First-principles data

We ran rev-vdW-DF2 on the reaction CH3OH* → CH3O* + H* on Mo(321) precovered with 3.0 (CH3)3CN per nm² (1.67 nm² cell) (remark: the layer has a lower arrangement that the search missed; the search may have missed a lower arrangement of the layer) and found that its O-H distance in the transition state (breaking bond) is 1.31 Å, its magnitude of the transition state's imaginary frequency (rigid slab) is 1338 cm-1, its net Bader charge on the adsorbate in the transition state is -0.46 e and its zero-point correction to the forward barrier is -0.22 eV.